First-principles data

We ran PBEsol on HSE06 geometries on the Si$_{\mathrm{Ga}}$-V$_{\mathrm{Ga}}$ complex in zincblende GaP (charge -1, spin 1/2, about C1 symmetry, nucleus: P with 4 Ga at 2.36 to 2.38 Å, 3.84 Å from the atom with the most spin, the higher in isotropic coupling's size of 2 such) (remark: the isotropic part lacks core polarization; in a test radical the isotropic part was over 25% off the all-electron value) and found that its isotropic hfcc a(³¹P) is 32.3 MHz and its ³¹P dipolar HFC A$_{dip}$ (A∥ = A$_{iso}$ + 2A_dip) is 14.4 MHz.

We ran HSE06 on P on Si's site next to a vacancy of Si in 3C-SiC (F-43m) (3C polytype, charge -1, spin 1, about Cs symmetry, nucleus: P with 4 C at 1.70 to 1.85 Å, part of the defect, 3.71 Å from the atom with the most spin) (remark: the isotropic part lacks core polarization) and found that its isotropic hfcc a(³¹P) is 0.29 MHz and its ³¹P dipolar HFC A$_{dip}$ (A∥ = A$_{iso}$ + 2A_dip) is 0.55 MHz.

We ran DD-PBE0 on HSE06 geometries on the P$_{\mathrm{N}}$-P$_{\mathrm{N}}$ complex in α-GaN (charge +1, spin 1/2, about Cs symmetry, nucleus: P with 4 Ga at 2.23 to 2.29 Å, part of the defect and with the most spin, mean of 2 alike) (remark: this charge is never the stable one; the isotropic part lacks core polarization) and found that its isotropic hfcc a(³¹P) is 143 MHz and its ³¹P dipolar HFC A$_{dip}$ (A∥ = A$_{iso}$ + 2A_dip) is 117 MHz.